Simulation summary

BEEF-vdW run on Mg2TiZn6 (P6/mmm) finished: mean density of states in a window of roughly ±0.2 eV centred on E_F = 0.559 states/eV per atom
r²SCAN run on RaP2O6 (P-31m), on the lattice of RaAs2O6 finished: calculated lowest direct band-gap energy E_dir = 4.316 eV